Compound, Symmetry, System, Functional, Remark, Result
rutile GeO2, -, "point defect W(i), in the energetically most favorable arrangement on its migration route", HSE06 hybrid DFT, a rival form or path lies close; not checked against measurements, "V_rel (q = +3, EF = VBM) 30.7 Å3; ΔV_rel (q = +3, EF = EC) 56.0 Å3"
theta-Al2O3, C2/m, "point defect C(i), in the energetically most favorable arrangement on its migration route", HSE06 hybrid DFT, not checked against measurements, "V_rel (q = -2, EF = VBM) 14.6 Å3; ΔV_rel (q = -2, EF = EC) 0.1 Å3"
zincite (ZnO), -, "V(O)–S(O), in the energetically most favorable arrangement on its migration route", r2SCAN meta-GGA, a rival form or path lies close; not checked against measurements, "V_rel (q = +2, EF = VBM) 25.4 Å3; ΔV_rel (q = +2, EF = EC) 28.7 Å3"
alpha-quartz SiO2, P3221, "N on O's site next to N on O's site, in its lowest form at each charge", HSE06 hybrid DFT, depends on the cell's size; not checked against measurements, "V_rel (q = +1, EF = VBM) -39.8 Å3; ΔV_rel (q = +1, EF = EC) -23.0 Å3"